DFT results

Calculations on Ca₂Al₂O₅ (No. 71) (on the lattice of Sr2Al2O5) with GW (G₀W₀@PBEsol) yield a calculated min. direct gap of 4.242 eV.
With LDA, we obtain for NbS (I41md) a formation energy from the elements of -1.23 eV/atom.
Calculations on Sc4CoCu3 (P4/mmm) (-1.2% biaxial strain in the (001) plane) with LDA yield a cell volume per atom of 15.3 Å^3/atom.
With SevenNet-0 (machine-learned potential), we obtain for CoNiIr (No. 156) a lowest optical phonon frequency at Γ (imaginary shown as negative) of 90.03 cm-1.